{"compound": "amorphous phase of HfSiO₄", "system": "reaction Hf-O + H2S → Hf-SH + H-O of one molecule with one Hf-O bond, at one 2 Å bond picked for a low transition state, with the attacked Hf bonded to 6 O, and the leaving O to 1 Si and 1 Hf at an angle of 164° to the bond, with the molecule beside it, before it reacts", "method": "r2SCAN+rVV10", "remark": "a learned potential made the glass; other bonds change too", "Bader charge of the attacked Hf [e]": 2.66, "Bader charge of the leaving O [e]": -1.50, "Bader charge of the molecule's S [e]": -0.28, "Bader charge of the transferred H [e]": 0.08}
{"compound": "amorphous phase of Hf₂Si₂O₅N₂", "system": "reaction Hf-O + HCl → Hf-Cl + H-O of one molecule with one Hf-O bond, at one 2.33 Å bond picked as typical, with the attacked Hf bonded to 5 O and 3 N, and the leaving O to 1 Si and 2 Hf at angles of 92° and 100° to the bond, in the product", "method": "r2SCAN+rVV10", "remark": "a learned potential made the glass; other bonds change too; the molecule falls apart with no barrier", "Bader charge of the attacked Hf [e]": 2.53, "Bader charge of the leaving O [e]": -1.46, "Bader charge of the molecule's Cl [e]": -0.71, "Bader charge of the transferred H [e]": 0.64}
{"compound": "amorphous phase of HfAl₂O₅", "system": "reaction Hf-O + H2 → Hf-H + H-O of one molecule with one Hf-O bond, at one 2.07 Å bond picked for a low product, with the attacked Hf bonded to 7 O, and the leaving O to 2 Al and 1 Hf at angles of 103° and 104° to the bond, before the molecule comes", "method": "r2SCAN+rVV10", "remark": "a learned potential made the glass", "Bader charge of the attacked Hf [e]": 2.62, "Bader charge of the leaving O [e]": -1.53}